First-principles data

PBEsol predicts that MgLuY [I4mm] (remark: without LO-TO splitting) has a highest-frequency Γ mode without LO–TO splitting of 202 cm^-1.

r2SCAN gives ordered Ga0.25Al0.75Sb0.75As0.25 [Pmm2] (remark: without LO-TO splitting) a highest-frequency Γ mode without LO–TO splitting of 347 cm^-1.

r2SCAN gives WPt5 [P-62m] (at 6 GPa) (remark: without LO-TO splitting) a highest-frequency Γ mode without LO–TO splitting of 193 cm^-1.

r2SCAN+D3(BJ)-ATM gives Cs2TeCl4I2 [I4/mmm] (at 4.5 GPa) (remark: without LO-TO splitting) a highest-frequency Γ mode without LO–TO splitting of 291 cm^-1.

r2SCAN gives pyrochlore calcium pyrotantalate (at 2.5 GPa) (remark: without LO-TO splitting) a highest-frequency Γ mode without LO–TO splitting of 925 cm^-1.

HSE06 predicts that InAl3N3P [Amm2] (on the lattice of GaAl3N3P) (remark: without LO-TO splitting) has a highest-frequency Γ mode without LO–TO splitting of 653 cm^-1.

HSE06 gives Rb2NbCl3F [Immm] (remark: without LO-TO splitting) a highest-frequency Γ mode without LO–TO splitting of 385 cm^-1.

PBEsol gives dinickel boride (Ni2B) [I4/mcm] (remark: without LO-TO splitting) a highest-frequency Γ mode without LO–TO splitting of 500 cm^-1.